| formula | system | functional | distance from central Ga to ligand C [Å] | distance from central Ga to ligand Cl [Å] | θ_C-Ga-Cl [degrees] | angle Cl-Ga-Cl [degrees] |
|---|---|---|---|---|---|---|
| gaseous GaEtCl2⁻ | doublet, anion of: dichloro(ethyl)gallium | ωB97X-D3(BJ) | 2.021 | 2.290 | 106 | 105 |